DFT results

Sn3Si5 (P-43m, #215)
functional: PET-OMAD-S (machine-learned potential)
bulk modulus: 64 GPa